Cl₆K₃Tl [P2₁/c, no. 14] / r2SCAN+rVV10 / nearest neighbours (Tl–Cl): 2.59 Å / nearest neighbours (K–Cl): 3.02 Å
Cs3Sc3PaSe8 [R-3m] / r2SCAN+rVV10 / nearest neighbours (Sc–Se): 2.74 Å / nearest neighbours (Pa–Se): 2.86 Å / nearest neighbours (Cs–Se): 3.56 Å